Simulation summary

crystal  system  theory  remark  result
Si(100)-(2×1) surface with all dimers doubly occupied by F (one per dimer atom)  one impact of a neutral 75 eV Ar atom, impinging normally, impact parameters 1.31 Å (Si, 2.5 Å below the top) and 0.63 Å (Si, 3.9 Å below the top), slab 0 K, depth below the host's uppermost atom, negative if above  r²SCAN molecular dynamics  one trajectory, not a mean  PE gain (t = 550.6 fs) 19.63 eV
rearranged form of amorphous SiO2 with OH  one impact of a neutral 25 eV Ar atom, incident along the normal, on a line that passes 1.06 Å from O 2.2 Å below the top and 1.50 Å from Si 2.4 Å below the top, slab at 0 K, depths below the host's highest atom, negative above it  r²SCAN molecular dynamics  the total energy wasn't well conserved; one trajectory, not a mean; a learned potential made the glass  PE gain (t = 1.2 fs) -0.03 eV; PE gain (t = 7.1 fs) 0.09 eV; PE gain (t = 13 fs) 1.09 eV; PE gain (t = 19 fs) 5.12 eV; PE gain (t = 22.9 fs) 7.62 eV; PE gain (t = 27.1 fs) 7.79 eV